Formula  Symmetry  Theory  Remark  Enthalpy of formation [eV/atom]
Zr3Ti3Ge2Si  P-62m  optPBE-vdW  doubtful: it includes the strain energy of another functional's geometry  -0.8